Q: What does HSE06+D3(BJ) give for a free-standing 2D crystal of tetragonal ThNAt in No. 129 (2-layer slab)?
A: The E_vac − E_VBM is 6.1 eV.